Calculated properties

Q: What does GFN1-xTB (tight binding) give for a neutral C-on-Si antisite (site 1 of 3) in SnSi3CGe3 (P3m1) (32-atom cell)?
A: The density of states within about 0.4 eV of the Fermi level is 0.184 states/eV per atom.

Q: What does DFT-PBEsol give for Mo substituting for Ta (site 2 of 4) in Ta2Nb2AsP3 (Cm) (25% Mo)?
A: The density of states within about 0.4 eV of the Fermi level is 0.283 states/eV per atom.

Task: estimate the DFT-PBE result for HfAl (P4/mmm).
Answer: density of states within about 0.4 eV of the Fermi level 0.725 states/eV per atom

Q: What does DFT-PBEsol give for Se substituting for Te in a sheet of CuTe (1 in 16)?
A: The density of states within about 0.4 eV of the Fermi level is 0.331 states/eV per atom.

Q: What does DFT (LDA) give for rhombohedral InAlNSb (R3m, #160) (remark: doubtful)?
A: The density of states within about 0.4 eV of the Fermi level is 0.256 states/eV per atom.

Task: estimate the DFT-PBE result for an aluminum-for-germanium substitution (AlGe) in trigonal CGeSi6 (P3m1, #156) (sublattice concentration 1/4).
Answer: density of states within about 0.4 eV of the Fermi level 0.133 states/eV per atom

Task: estimate the DFT-PBE result for tetragonal Pt5CdAs (P4/mmm, #123) (remark: doubtful).
Answer: density of states within about 0.4 eV of the Fermi level 0.433 states/eV per atom

Q: What does PBE+D3(BJ) give for HfTaS2Se2 (Pm)?
A: The density of states within about 0.4 eV of the Fermi level is 0.350 states/eV per atom.

Q: What does DFT-PBEsol give for a zirconium-for-titanium substitution (ZrTi) in tetragonal ordered Hf0.5Ti0.5N (P4/mmm, #123) (x_Zr = 12.5%)?
A: The density of states within about 0.4 eV of the Fermi level is 0.373 states/eV per atom.

Q: What does DFT-PBEsol give for a cadmium-for-antimony substitution (CdSb) (7-fold site) in cubic trimolybdenum heptaantimonide (Mo3Sb7) (Im-3m, #229) (x_Cd = 7.14%) (remark: doubtful: the average over energy may be far from the value at the Fermi level itself, and can even change the other way)?
A: The density of states within about 0.4 eV of the Fermi level is 0.659 states/eV per atom.

Q: What does DFT-PBE give for trigonal SnGe2 (P3m1, #156)?
A: The density of states within about 0.4 eV of the Fermi level is 0.096 states/eV per atom.

Task: estimate the revTPSS result for a neutral tin monovacancy (VSn) in cubic Fe3Sn (Fm-3m, #225) (32-atom simulation cell).
Answer: density of states within about 0.4 eV of the Fermi level 0.672 states/eV per atom, spin polarisation near the Fermi level -26.70 %, net spin moment of the cell 56.26 μB and largest spin moment on one atom 2.688 μB

Q: What does DFT (LDA) give for cubic ordered IrIn1.25Ga0.75 (P-43m, #215)?
A: The density of states within about 0.4 eV of the Fermi level is 0.479 states/eV per atom.

Q: What does DFT-PBE give for a fluorine-for-nitrogen substitution (FN) in trigonal Ta6CN2 (P-31m, #162) (sublattice concentration 1/6)?
A: The density of states within about 0.4 eV of the Fermi level is 0.404 states/eV per atom.

Q: What does DFT-PBE give for Cd substituting for Sn (next to 14 Li) in Li7Sn2 (Cmmm) (1 in 8)?
A: The density of states within about 0.4 eV of the Fermi level is 0.238 states/eV per atom.

Q: What does DFT (LDA) give for a neutral niobium monovacancy (VNb) in rhombohedral HfNbCN (R3m, #160) (28-atom simulation cell)?
A: The density of states within about 0.4 eV of the Fermi level is 0.261 states/eV per atom.